First-principles data

r2SCAN+rVV10 run on vacuum-separated HfO2 (100) slab containing 2 cation planes and constructed from the non-centrosymmetric orthorhombic structure (space group Pca2_1), polar along c, both faces bare (remark: not checked against measurements; the film left that phase as it relaxed, and what it became depends on the search) finished: effective coordination number in cation layer 1 (counted from the surface, mean of both faces) = 4.5
r2SCAN+rVV10 run on a free-standing (011) film of 6 cation layers cut from polar orthorhombic (Pca21) Hf0.5Zr0.5O2, polar axis c, Hf and Zr in alternate planes, with 1 × (OH⁻ added on the positive face and H⁺ added on the negative face) per 37 Å² cell (remark: not checked against measurements) finished: effective coordination number in cation layer 1 (counted from the polarization's positive face) = 5.6, effective coordination number in cation layer 2 (counted from the polarization's positive face) = 6.5, effective coordination number in cation layer 3 (counted from the polarization's positive face) = 6.8, effective coordination number in cation layer 4 (counted from the polarization's positive face) = 6.6, effective coordination number in cation layer 5 (counted from the polarization's positive face) = 6.8, effective coordination number in cation layer 6 (counted from the polarization's positive face) = 5.3
r2SCAN+rVV10 run on vacuum-separated ZrO2 (111) slab containing 5 cation planes and constructed from the non-centrosymmetric orthorhombic structure (space group Pca2_1), c as the polar axis, uptake of 2 H2O per surface in a 46 Å² cell (remark: not checked against measurements; it may have no barrier to the lower form; only metastable) finished: effective coordination number in cation layer 1 (counted from the polarization's positive face) = 5.9, effective coordination number in cation layer 2 (counted from the polarization's positive face) = 6.3, effective coordination number in cation layer 3 (counted from the polarization's positive face) = 6.4, effective coordination number in cation layer 4 (counted from the polarization's positive face) = 6.5, effective coordination number in cation layer 5 (counted from the polarization's positive face) = 6.3
r2SCAN+rVV10 run on free-standing TiO2 in the rutile structure (P42/mnm, (110) slab, thickness = 4 cation layers), double-sided adsorption, 4 H2O per side per (2×1) cell of 38 Å² (remark: not checked against measurements) finished: effective coordination number in cation layer 1 (counted from the surface, mean of both faces) = 5.8, effective coordination number in cation layer 2 (counted from the surface, mean of both faces) = 5.9